DFT results

[rev-vdW-DF2] the reaction Rh(CH2CHCH2)(CO)2* + O* → Rh(CH2CHCH2)(CO)* + CO2* on Rh(111) (remark: this method missed its lab check; the path may rise further; only an estimate, as no saddle converged): ΔE‡ from the separately adsorbed reactants = 1.68 eV